First-principles data

## amorphous InGaZnO4, O atom (bonded to 1 In and 2 Ga; 2.78 Å from the defect) at an O vacancy holding two H (charge 0; as two H on metals; the missing O was bonded to 3 In and 1 Zn; nearest metals Zn at 1.9 Å, In at 2.2 Å, In at 2.2 Å, In at 2.3 Å and Zn at 3.0 Å)
r²SCAN results
remark: such values missed their lab check; a learned potential made the glass
¹⁷O quadrupole coupling C_Q (eQV_zz/h): 3.37 MHz
η (EFG): 0.82